DFT results

WSBr2I2 in #1
functional: HSE06 hybrid DFT
calculated energy gap: 1.38 eV

Ca4TeSF4 in #65, uniaxial strain ∥ [010]: +1.2%
functional: B3PW91
calculated energy gap: 3.69 eV